DFT results

cubic NaZnP (F-43m, no. 216) was studied in PBEsol, where its harmonic average of the effective mass of holes over crystal directions equals 0.145 m_0, its Hill shear modulus equals 19.78 GPa, its polycrystalline Young's modulus (Hill) equals 53.02 GPa, its elastic stiffness coefficient c11 equals 111.3 GPa and its elastic stiffness coefficient c12 equals 27.19 GPa.
galena (PbS) (-1.5% biaxial strain in the (001) plane) was studied in r2SCAN, where its E(ε) − E(0) equals 6.204 meV/atom and its average in-plane stress (tensile positive) equals -2.522 GPa.